Calculated properties

Q: What does r2SCAN+rVV10 give for tetragonal (P42/nmc) ZrO2 with Al on 6.25% of the cation sites and compensating vacancies on 1.56% of the O sites (clamped to the polar phase's (111) plane at -2% biaxial strain, in its own lowest orientation, one quasi-random Zr30Al2O63 cell) (remark: this method missed its lab check)?
A: The energy relative to the antipolar Pbca film is -23.4 meV per formula unit.